Calculated properties

formula  case  theory  remark  result
amorphous Al3O3N  one triplet O2 molecule, at one cell's bottleneck, centred 1.08 Å from the nearest atom of the undisturbed glass, closest contact O to Al 2.01 Å  transition-state theory on r2SCAN+rVV10  not checked against measurements; a learned potential made the glass; bonds of the glass change; the search can miss sites where the gas takes an electron or reacts; for the intact gas, which may also react with the glass; the gas is partly an ion, which semilocal DFT favours; some of the gas's spin passes to the glass; the barrier is only a lower bound for its path; uncertain by an order of magnitude or more; a real film may be far more permeable  log10 of the permeability in mol/(m s Pa) (that cell's, dilute gas, 25 °C) -76.1; log10 of the permeability in mol/(m s Pa) (that cell's, dilute gas, 200 °C) -53.9; log10 of the permeability in mol/(m s Pa) (that cell's, dilute gas, 400 °C) -42.6
Na₂Si₂O₅ in non-crystalline form  one He atom, at one cell's bottleneck, in a ring of 2 Na, 4 Si and 6 O atoms, centred 1.56 Å from the nearest atom of the undisturbed glass, closest contact He to Na 2.22 Å  transition-state theory on r2SCAN+rVV10  not checked against measurements; a learned potential made the glass; bonds of the glass change; uncertain by an order of magnitude or more; a real film may be far more permeable  log10 of the permeability in mol/(m s Pa) (that cell's, dilute gas, 25 °C) -25.0; log10 of the permeability in mol/(m s Pa) (that cell's, dilute gas, 200 °C) -20.7; log10 of the permeability in mol/(m s Pa) (that cell's, dilute gas, 400 °C) -18.5
TiSi₂O₆ in non-crystalline form  one NO molecule, at one cell's bottleneck, in a ring of 2 Ti, 4 Si and 6 O atoms, centred 1.88 Å from the nearest atom of the undisturbed glass, closest contact N to O 2.46 Å  transition-state theory on r2SCAN+rVV10  not checked against measurements; a learned potential made the glass; the search can miss sites where the gas takes an electron or reacts; uncertain by an order of magnitude or more; a real film may be far more permeable  log10 of the permeability in mol/(m s Pa) (that cell's, dilute gas, 200 °C) -23.6; log10 of the permeability in mol/(m s Pa) (that cell's, dilute gas, 400 °C) -21.2; log10 of the permeability in mol/(m s Pa) (that cell's, dilute gas, 900 °C) -18.6